Computed values

crystal  symmetry  system  experimental value  theory  remark  work function φ [eV]
PdAu  P4/nmm  (100) surface, 8.6 Å film  -  r2SCAN meta-GGA  -  4.99
CuAl4  Immm  (110) face, 9.0-Å-thick slab  -  DFT (PBEsol)  -  3.99
Ga2SeS  -  neutral sulfur on the gallium site (next to 1 Ga and 3 Se) in a sheet, cell size N_atoms = 36  -  DFT-LDA  doubtful  5.78
YPtCd  -  (110)-oriented slab, roughly 8 Å in thickness, outermost Cd sites occupied by Hg  -  DFT (PBEsol)  -  3.89
As4P3I3  Cm  two-dimensional crystal, number of layers: 4  -  DFT-LDA  doubtful  5.00
NiCo2Si6  P-3m1  (11-20) surface, 7.5 Å film  -  BLYP  -  4.65
W2Mo2STe7  Pm  sheet, 2 layers  -  PBE+rVV10L  doubtful  4.46
GeSb2SeTe3  -  chlorine at the tellurium position (next to 3 Ge and 3 Sb) in a sheet, 1/12 substitution  -  DFT (PBE)  doubtful  4.09
CaPtGa  Pnma  (010) face, 8.8-Å-thick slab  -  r2SCAN meta-GGA  -  3.56
C49 TiSi2  Cmcm  (001) face, 3.6-Å-thick slab  TiSi2 (Fddd): work function = 3.95 eV  DFT (PBEsol)  -  4.39
rock-salt TiN  -  (001) face, 4.2-Å-thick slab  TiN (Fm-3m): work function = 4.7 eV  DFT-LDA  -  3.05
Ti2CN  C2/m  (010) face, 6.0-Å-thick slab  -  r2SCAN meta-GGA  -  3.63
Sc2VN3  P-3m1  (10-10) face, 5.2-Å-thick slab  -  DFT (PBE)  -  2.84
Mn2NiAuSb2  R3m  (11-20) surface, 6.4 Å film  -  DFT (PBEsol)  -  4.53
ZrWC  P3m1  (11-20) surface, 4.7 Å film  -  DFT (PBE)  -  3.33
GaBi  P4/nmm  (001) face, 9.4-Å-thick slab  -  DFT (PBEsol)  -  4.43
Bi3Se4  R-3m  sheet, 1 layer  -  r2SCAN meta-GGA  -  4.57
PdHg  -  (110)-oriented slab, roughly 11 Å in thickness, outermost Hg sites occupied by In  -  r2SCAN meta-GGA  -  4.46
rock-salt TiC  -  (110) face, 6.1-Å-thick slab  work function = 3.7 eV ((110) face)  vdW-DF2  -  3.75
HfIrSi2  Pmn21  (100) surface, 4.0 Å film  -  revPBE  -  4.41
MnP-type PtSi  -  (010) face, 5.4-Å-thick slab  PtSi (Pnma): work function = 5.4 eV (300 K)  DFT (PBEsol)  -  4.91
MnB  -  (001)-oriented slab, around 8 Å in thickness  -  r2SCAN meta-GGA  doubtful  4.55
NbW  Cmme  (010) face, 6.9-Å-thick slab  -  DFT (PBE)  -  4.67
ZrAlC2  P4/mmm  (110) face, 9.1-Å-thick slab  -  DFT (PBEsol)  -  4.21